Calculated properties

Compound & Space group & System & Theory & Remark & Result & experiment \\
\hline
BaTiO$_3$ & Amm2 & - & GW (G0W0@LDA) & - & calculated band gap 4.10 eV & BaTiO3 (P4mm): band gap = 3.4 eV \\
cubic perovskite CsCdF3 & Pm-3m & +3% biaxial strain in the (111) plane & LDA & - & electron effective mass 0.38 electron masses & - \\
CeFeCoGe$_2$ & I-4m2 & (001) in-plane biaxial strain of +2%, no out-of-plane cell relaxation & GGA-PBEsol & doubtful & density of states within about 0.2 eV of the Fermi level 1.292 states/eV per atom; energy relative to the unstrained cell 12.61 meV/atom & - \\
ordered In$_{0.6}$Al$_{0.4}$As & Cm & - & MACE-MPA-0+D3(BJ) (machine-learned potential) & without LO-TO splitting & highest zone-center phonon 350 cm⁻¹ & - \\